[r2SCAN] Cd2Zn5Te7 (R3m): m_e* = 0.11 m0
[HISS+SOC] CuHg2GaSe4 (I-4): m_e* = 0.08 m0
[TASK] GeTiN2O (I4mm): m_e* = 0.29 m0
[r2SCAN+D3(BJ)] Y3Se2SF3 (R32): m_e* = 0.34 m0
[rMS-RPBEl] RbLiHgTe (F-43m): m_e* = 0.35 m0
[GAM] CsNa2CuO2 (I4/mmm): m_e* = 0.49 m0
[r2SCAN] CsHSe (R3m): m_e* = 0.36 m0
[PBEsol] Mg2SnGeP4 (I-4) (remark: doubtful): m_e* = 0.16 m0
[PBEsol] CdZnSc4O8 (F-43m): m_e* = 0.38 m0
[r2SCAN] MgCd3Zn3S7 (R3m): m_e* = 0.19 m0
[PBEsol] Al5P4Sb (Imm2): m_e* = 0.32 m0
[HSE06] Zn2Hg2SSe3 (P3m1): m_e* = 0.08 m0
[r2SCAN] In6GaP4As3 (R3m): m_e* = 0.04 m0
[SCAN] BiSbSTe2 (P2/m) (remark: doubtful: the gap is so narrow that the bands may be inverted): m_e* = 0.08 m0
[r2SCAN+rVV10] Cu2MnGeS4 (I-4): m_e* = 0.34 m0
[HSE12s] La2CSe (P63/mmc): m_e* = 0.25 m0